Computed values

monoclinic CaOsBr6 (C2/m, No. 12); r2SCAN+rVV10; largest spin moment within a sphere: 1.27 μB
rhombohedral CaLa3Ni14 (R3m, No. 160); r2SCAN; magnetisation: 0.15 T; spin polarisation at Fermi level: -43 %
rhombohedral K7Ta(SO4)6 (R-3, No. 148); r2SCAN; bulk over shear modulus: 1.84; longitudinal sound speed: 4.12 km/s; transverse sound speed: 2.32 km/s; mean sound speed: 2.58 km/s; Debye temperature: 303 K; minimum lattice thermal conductivity: 0.76 W/(m K)
trigonal La2Cu4ZnSn (P-3m1, No. 164); r2SCAN; calculated band gap with spin-orbit coupling: 0.00 eV
tetragonal Ca2Pt3GaGe4 (P-4m2, No. 115); r2SCAN; interband ε2 (3 eV): 8.6; interband ε2 (5 eV): 6.7
hexagonal SrPd3AgAu (P-6m2, No. 187); r2SCAN; electrons per atom (filled shells, Pd 4d): 9.5; band centre from the Fermi level (filled shells, Pd 4d): -2.17 eV; electrons per atom (filled shells, Ag 4d): 9.9; band centre from the Fermi level (filled shells, Ag 4d): -4.57 eV; electrons per atom (filled shells, Au 5d): 9.8; band centre from the Fermi level (filled shells, Au 5d): -4.27 eV
tetragonal EuNi2Si2N (I4/mmm, No. 139); r2SCAN; mean Bader charge (Eu): 1.49 e; mean Bader charge (Ni): -0.54 e; mean Bader charge (Si): 0.95 e; mean Bader charge (N): -2.31 e
monoclinic CoNi4Pt3 (C2/m, No. 12); r2SCAN; plasma frequency: 5.75 eV; rms Fermi velocity: 4.88 ×10⁵ m/s; resistivity times mean free path: 8.95 ×10⁻¹⁶ Ω m²; lowest plasma frequency: 4.57 eV; highest plasma frequency: 6.70 eV; resistivity times mean free path along best axis: 6.54 ×10⁻¹⁶ Ω m²
Cr2TaTe6 (C2/m); r2SCAN+rVV10; states at the Fermi level per eV per atom of its element (Cr 3d): 0.17; states at the Fermi level per eV per atom of its element (Ta 5d): 0.54; states at the Fermi level per eV per atom of its element (Te 5s): 0.005; states at the Fermi level per eV per atom of its element (Te 5p): 0.28
orthorhombic Ba3SrMg3 (Cmmm, No. 65); r2SCAN; resistivity times mean free path along worst axis: 42.7 ×10⁻¹⁶ Ω m²
RbCrP2Se3S4 (C2); HSE06; calculated least direct gap: 2.82 eV
orthorhombic LaIrAuAl5 (Imm2, No. 44); r2SCAN; states at Fermi level with spin-orbit coupling: 0.29 per eV per atom